Computed values

monoclinic AsBePSi (Cc, monoclinic) was studied in DFT (r2SCAN), where its hole effective mass at 12° from the c axis equals 0.27 m₀, its mh* along b equals 0.46 m₀ and its mh at 12° to the (100) plane normal equals 0.69 m₀.